RPBE at r2SCAN's lattice predicts that Al on Si's site next to S on O's site in α-quartz SiO2 (space group P3221) (charge +2, C1 symmetry) has a mean separation of the defect's aluminum atom from 2 neighbouring oxygen atoms of 1.699 Å.